Calculated properties

Calculations on an Ir-on-Nb substitution (IrNb) in Al3 Nb1 (No. 139) with r²SCAN yield a Bader charge on Ir of -3.57 e, a magnetic moment on the Ir atom of 0 μ_B, a relaxation volume of -3.9 Å³ and a shortest iridium-aluminum distance of 2.47 Å.
Calculations on a Si-on-Zr substitution (SiZr) in C1 Zr1 (No. 225) (rich limits set by the pure elements or spontaneous vacancies, ignoring other compounds) with RPBE on r2SCAN geometries (remark: not checked against measurements) yield a defect formation energy of dissolved Si, Zr-rich chemical potentials, bulk Si reference of 4.43 eV and a defect formation energy of dissolved Si, C-rich chemical potentials, bulk Si reference of 3.55 eV.
Calculations on Sr/Ge co-substituted wurtzite AlN with cation-site fractions of 25% Sr and 25% Ge (stress-free, one quasi-random Al24Sr12Ge12N48 cell) with r2SCAN+rVV10 yield a N effective coordination number of 3.0 and a mean interatomic distance from N to its bonded neighbors of 1.905 Å.
Calculations on silicon-doped InSb (F-43m) with a dopant concentration of 9.0×10²⁰ atoms/cm³ (6.25% of the indium replaced) (periodic array of neutral dopants, at the undoped r2SCAN+rVV10 lattice, no spin-orbit coupling) with r²SCAN (remark: the same calculation in HSE06 missed its lab check) yield a calculated bandgap shift of the undoped host with the same number of added electrons and a uniform compensating background of -0.004 eV.
With PBEsol on r2SCAN geometries, we obtain for a Cd-on-Si substitution (CdSi) in Si2 Zr1 (No. 63) (the lowest of the inequivalent sites) (remark: not checked against measurements) a solution energy of Cd relative to bulk Cd and bulk Si of 0.85 eV.
Calculations on an O atom (bonded to 4 Zn; 3.18 Å from the defect) at an O vacancy (charge 0; the missing O was bonded to 1 Ga and 2 Zn; nearest metals Zn at 1.6 Å, Zn at 1.6 Å, Ga at 2.4 Å, Zn at 2.7 Å and Zn at 2.8 Å) in amorphous Ga-Zn-O with Ga:Zn = 1:5 with r²SCAN (remark: not checked against measurements; a learned potential made the glass; with the core hole its sign may differ) yield an O 1s BE shift (initial state only) vs. mean O BE of the defect-free film of -0.20 eV and an initial-state contribution to the O 1s binding energy shift, referenced to the same atom with no defect present of -0.18 eV.
With harmonic transition-state theory on RPBE//rev-vdW-DF2, we obtain for dissociation of adsorbed CH3Cl into CH3* and Cl* on Al-terminated Ni2Al3(10-11) a log10 of the rate constant of the forward reaction in s⁻¹ at 200 °C of 11.2, a log10 of the rate constant of the forward reaction in s⁻¹ at 300 °C of 11.5, a log10 of the rate constant of the forward reaction in s⁻¹ at 400 °C of 11.8, a log10 of the reverse rate constant in s⁻¹ at 300 °C, per site at unit coverages of -11.2 and a log10 of the probability of reaction per surface impingement from the gas at 300 °C of -3.2.
With r2SCAN molecular dynamics, we obtain for one impact of a neutral 5 eV Cl atom on dimerized Si(100) (2×1) with a single Br chemisorbed on every dimer atom (incident along the normal, aimed at a point 0.1 Å from the highest Si atom, on a line that passes 0.77 Å from Br 2.1 Å above the top and 0.10 Å from Si at the top, slab at 0 K, depths below the host's highest atom, negative above it) (remark: one trajectory, not a mean) a potential energy gain after 78.4 fs of 0.30 eV, a potential energy gain after 98.9 fs of 0.55 eV, a potential energy gain after 119.8 fs of 0.90 eV, a potential energy gain after 140.8 fs of 1.41 eV, a potential energy gain after 182.8 fs of 2.51 eV and a potential energy gain after 203.8 fs of 2.66 eV.
With DD-PBE0 on HSE06 geometries, we obtain for a Li–Be defect pair (LiGa–BeGa) in monoclinic Ga2O3 (charge 0, spin 1/2, on the Ga site with 4 O at a mean 1.84 Å and the Ga site with 4 O at a mean 1.84 Å, about C1 symmetry, nucleus: Li with 4 O at 1.85 to 2.10 Å, part of the defect, 1.93 Å from the atom with the most spin) a contact hyperfine coupling to the lithium-7 nucleus of -2.89 MHz, an anisotropic ⁷Li hyperfine constant b (A∥ = a + 2b) of 2.45 MHz, a nuclear quadrupole coupling constant of lithium-7 of 0.27 MHz and a N↑ − N↓ in the atom's Voronoi cell of -0.003 electrons.
With optB88-vdW//rev-vdW-DF2, we obtain for the reaction Rh(EtCp)(cod)* → Rh(cyclo[CCH2CH2CHCHCH2CH2CH])(EtCp)* + H* on Rh(211) precovered with 7.3 CO per nm² (1.78 nm² cell, cod: 1,5-cyclooctadiene) (remark: the same calculation in rev-vdW-DF2 missed its lab check on clean surfaces' barriers) a forward activation barrier from the adsorbed reactant of 0.39 eV, a transition-state energy relative to the gas-phase reactant of -1.70 eV and a ΔΔE_TS (covered − clean, each vs. gas phase) of 0.91 eV.
Calculations on cleavage of CO2* into CO* and O* on Ir(111) with 7.8 CO per nm² preadsorbed (1.03 nm² cell) with RPBE//rev-vdW-DF2 (remark: the layer rearranges into a higher form than its reference, and a lower one may exist; the reactant is unbound in this method, so this means little) yield a forward activation barrier from the adsorbed reactant of 1.82 eV.
Calculations on NH2* on Br-precovered Mo(321), 7.2 Br nm⁻² (1.11 nm² cell) with rev-vdW-DF2 yield a d(N_ads–Mo_surf), shortest of 2.12 Å and an internal N-H bond length of the adsorbate of 1.03 Å.